DFT results

compound; space group; case; functional; remark; specific surface energy [J m-2]; expt.
theta-Al2O3 (110); -; 5.7 Å thin film; PBE; -; 1.41; Al2O3 (phase not stated): mean surface energy = 0.905 J/m² (polycrystal)
gamma-CuBr (110); F-43m, No. 216; 7.9 Å thin film; PET-MAD-S 1.6 (machine-learned potential); doubtful: the cells may differ in a second way, such as a distortion that only some of them made, so their differences needn't come from the stated change; 0.10; -
CdZnSSe (11-20); R3m, No. 160; 12.0 Å thin film; Stillinger-Weber (force field); -; 0.85; -
PdSe2 (001); Pa-3, No. 205; 6.2 Å thin film; MACE-MPA-0 (machine-learned potential); -; 0.17; -
VWCo2Si2; Pmc21; (010) surface, 13.6 Å film; PBEsol; -; 3.23; -
LiAlO2; P41212; (001) surface, 7.9 Å film; MACE-MPA-0 (machine-learned potential); -; 1.56; -
MgO (110); Fm-3m, No. 225; 19.3 Å thin film; rigid-ion Morse (force field); -; 2.02; MgO (Fm-3m): surface energy = 1.2 J/m² (298 K)
cubic CoGe (001); -; 11.6 Å thin film; SevenNet-0 (machine-learned potential); -; 0.93; -
GaHg; P213; (001) surface, 8.6 Å film; PBE; -; 0.09; -
Li3As (11-20); P6/mmm, No. 191; 6.8 Å thin film; PET-OMAD-S+D3(BJ) (machine-learned potential); -; 0.81; -
ZrO2; P42/nmc; (100) surface, 7.2 Å film; revTPSS; doubtful: it includes the strain energy of another functional's geometry; 1.07; ZrO2 (tetragonal, P42/nmc): mean surface energy = 0.9 J/m² (nanostructure, surface enthalpy, nanocrystalline samples, area from XRD crystallite size, oxide melt solution calorimetry)
Ga2NP; Pmn21; (100) surface, 7.0 Å film; PBE; doubtful: it includes the strain energy of another functional's geometry; 0.49; -
ScGaO3 (100); C2/m, No. 12; 18.8 Å thin film; PBEsol; -; 0.61; -
TiNbCN (010); C2/m, No. 12; 7.7 Å thin film; PET-MAD-S 1.6 (machine-learned potential); -; 3.21; -
Mo (110); Im-3m, No. 229; 4.5 Å thin film; r2SCAN; -; 2.93; Mo (Im-3m): mean surface energy = 1.96 J/m² (solid-vapor, at the melting point)
ordered Sc0.5Al0.5N (11-20); R-3m, No. 166; 9.1 Å thin film; WC; doubtful: it includes the strain energy of another functional's geometry; 2.98; -
Ti (110); Fm-3m, No. 225; 14.3 Å thin film; PBE; doubtful: it includes the strain energy of another functional's geometry; 1.86; Ti (phase not stated): mean surface energy = 1.69 J/m² (solid-vapor, at the melting point)
Mg3Au (0001); P63/mmc, No. 194; 17.0 Å thin film; SevenNet-l3i5 (machine-learned potential); -; 0.63; -
B3 AlP (110); -; 11.7 Å thin film; PW91; doubtful: it includes the strain energy of another functional's geometry; 0.94; -
SbAs (11-20); R3m, No. 160; 18.3 Å thin film; r2SCAN; -; 0.59; -
ordered Cd0.5Hg0.5S (100); Pca21, No. 29; 7.2 Å thin film; r2SCAN+D3(BJ); doubtful: it includes the strain energy of another functional's geometry; 0.39; -
ZnWO4 (001); P2/c, No. 13; 7.5 Å thin film; PW91; doubtful: it includes the strain energy of another functional's geometry; 1.12; -
clausthalite (PbSe); -; (001)-oriented surface, 15.5 Å thin film; WC; doubtful: it includes the strain energy of another functional's geometry; 0.25; -
hcp Ru (10-10); P63/mmc, No. 194; 4.6 Å thin film; optB88-vdW; -; 3.06; -